Computed values

According to TPSS, KP3O8 (C2/m) (remark: doubtful) has an orientationally averaged effective hole mass (harmonic average) of 2.253 m₀. At the r²SCAN level, Sr$_2$MnN$_2$O$_8$ (#12) (remark: doubtful) shows an orientationally averaged effective hole mass (harmonic average) of 1.628 m₀. According to HSE, diindium trioxide (In$_2$O$_3$) (#36) (ε$_{biax}$ = +3% in the (001) plane, all other strains zero) (remark: doubtful) has an orientationally averaged effective hole mass (harmonic average) of 3.303 m₀. At the GGA-PBEsol level, Al$_4$NP$_2$As (#25) (remark: doubtful) shows an orientationally averaged effective hole mass (harmonic average) of 0.366 m₀. According to rVV10, C9H9ClN2O2 (P-1) (+2.4% biaxial strain in the (001) plane, other dimensions held) has an orientationally averaged effective hole mass (harmonic average) of 2.834 m₀, an E$_{strain}$ of 1.048 meV/atom and an average in-plane stress (σ$_{xx}$ + σ$_{yy}$)/2 (tensile > 0) of 0.645 GPa. According to mTASK, Sr$_2$ScAuO$_6$ (#225) (under 9 GPa) (remark: doubtful) has an orientationally averaged effective hole mass (harmonic average) of 2.116 m₀. According to DFT-LDA, C$_6$H$_6$BrN (#11) (remark: doubtful) has an orientationally averaged effective hole mass (harmonic average) of 5.117 m₀. At the r2SCAN+D4 level, C$_4$H$_6$N$_4$O$_3$S$_2$ (#2) (-1% (100) biaxial strain) (remark: doubtful) shows an orientationally averaged effective hole mass (harmonic average) of 6.009 m₀. According to r²SCAN, Al$_7$P$_2$As$_3$Sb$_2$ (#160) has an orientationally averaged effective hole mass (harmonic average) of 0.292 m₀. According to r²SCAN, lithium rubidium molybdate (RbLiMoO$_4$) (#159) (ε$_{biax}$ = +1% in the (0001) plane, all other strains zero) (remark: doubtful) has an orientationally averaged effective hole mass (harmonic average) of 3.808 m₀. At the GGA-PBEsol level, BeHg$_3$S$_4$ (#215) (+2.4% (001) biaxial strain) shows an orientationally averaged effective hole mass (harmonic average) of 0.881 m₀, an E$_{strain}$ of 4.641 meV/atom and an average in-plane stress (σ$_{xx}$ + σ$_{yy}$)/2 (tensile > 0) of 1.450 GPa. According to rVV10, Sr$_3$Bi$_2$O$_4$Te$_2$ (#166) has an orientationally averaged effective hole mass (harmonic average) of 0.221 m₀, a polycrystalline shear modulus in the Voigt-Reuss-Hill approximation of 21.12 GPa, a VRH Young's modulus of 55.56 GPa, a single-crystal elastic constant C11 of 104.8 GPa and a single-crystal elastic constant C12 of 47.74 GPa. According to r²SCAN, Ga$_4$BP$_5$ (#160) has an orientationally averaged effective hole mass (harmonic average) of 0.233 m₀. At the r²SCAN level, LaYTa$_2$O$_8$ (#5) (+2% (001) biaxial strain) shows an orientationally averaged effective hole mass (harmonic average) of 1.841 m₀, an E$_{strain}$ of 5.697 meV/atom and an average in-plane stress (σ$_{xx}$ + σ$_{yy}$)/2 (tensile > 0) of 3.482 GPa. At the TPSS level, C$_{20}$H$_{16}$ (#2) (remark: doubtful) shows an orientationally averaged effective hole mass (harmonic average) of 3.408 m₀. At the HSE06+D3(BJ) level, α-nitrogen (N) (sheared by +0.75% between the [001] and [110] axes) (remark: doubtful) shows an orientationally averaged effective hole mass (harmonic average) of 8.596 m₀. According to TASK, germanium(IV) selenide (GeSe$_2$) (#122) has an orientationally averaged effective hole mass (harmonic average) of 0.644 m₀. According to TPSS, LiBiO2 (P4/nmm) has an orientationally averaged effective hole mass (harmonic average) of 0.335 m₀ and a median optical transition energy of 4.070 eV. At the GGA-PBEsol level, BaSr$_2$CaS$_4$ (#65) (-2% (001) biaxial strain) shows an orientationally averaged effective hole mass (harmonic average) of 0.499 m₀, an E$_{strain}$ of 7.704 meV/atom and an average in-plane stress (σ$_{xx}$ + σ$_{yy}$)/2 (tensile > 0) of -2.233 GPa. According to DFT-LDA, Cd$_2$SSe (#156) (sheared by +1.12% between the [11$\bar{2}$0] and [1$\bar{1}$00] axes) has an orientationally averaged effective hole mass (harmonic average) of 0.215 m₀. According to revTPSS, Ac$_2$HfN$_2$Te$_2$ (#139) has an orientationally averaged effective hole mass (harmonic average) of 0.270 m₀. At the r2SCAN+D3(BJ) level, C$_{26}$H$_{12}$Se$_8$ (#2) (remark: doubtful) shows an orientationally averaged effective hole mass (harmonic average) of 2.697 m₀. At the mBJ level, cadmium hexafluorozirconate (CdZrF$_6$) (#67) shows an orientationally averaged effective hole mass (harmonic average) of 3.106 m₀ and a median optical transition energy of 11.69 eV. At the r²SCAN level, CsPo (Pbam) (+3% biaxial strain in the (001) plane) shows an orientationally averaged effective hole mass (harmonic average) of 0.600 m₀. According to SCC-DFTB+LJ (tight binding), C$_4$H$_6$ (#12) (ε$_{biax}$ = -2.25% in the (001) plane, all other strains zero) has an orientationally averaged effective hole mass (harmonic average) of 1.880 m₀. At the DFT-LDA level, ScHI$_2$ (#160) (sheared by +1.5% between the [1$\bar{1}$00] and [0001] axes) shows an orientationally averaged effective hole mass (harmonic average) of 1.327 m₀, an E$_{strain}$ of 0.135 meV/atom and a τ of 0.134 GPa. According to DFT-LDA, PCl5 (P21/c) (remark: doubtful) has an orientationally averaged effective hole mass (harmonic average) of 9.131 m₀. At the vdW-DF2 level, Zn$_4$Mg$_3$Se$_3$Te$_4$ (#160) shows an orientationally averaged effective hole mass (harmonic average) of 0.308 m₀. At the GGA-PBEsol level, Ba$_3$GeO$_4$ (#123) shows an orientationally averaged effective hole mass (harmonic average) of 0.376 m₀ and a median optical transition energy of 5.038 eV. According to TM, Li$_2$TeBr$_6$ (#148) has an orientationally averaged effective hole mass (harmonic average) of 1.862 m₀. At the DFT-LDA level, LaTlSe$_2$ (#166) shows an orientationally averaged effective hole mass (harmonic average) of 0.294 m₀. At the HLE17 level, MgSnSeTe (#186) (cell parameters taken from CdSnSeTe) shows an orientationally averaged effective hole mass (harmonic average) of 0.620 m₀.